Computed values

Calculations on a Mn-for-Zn substitution (Mn<sub>Zn</sub>) in rhombohedral ZnInGaO<sub>4</sub> (R3m) (ordered structure, charge state +1, 4 unpaired electrons) with PBEsol (remark: its small supercell probably lowers the symmetry) yield a d(Mn–O) to the closest O atom of 1.89 Å, a Mn–O stretching force constant for the nearest O atom of 7.8 eV/Å², an interatomic distance r(Mn–O) to the 2nd through 3rd closest O atoms of 1.97 Å, a bond-stretching force constant between manganese and each of its 2nd to 3rd closest oxygen atoms of 4.2 eV/Å², a 4th shortest Mn–O interatomic distance of 1.98 Å and a spring constant along the line from manganese to the 4th closest oxygen atom of 3.8 eV/Å².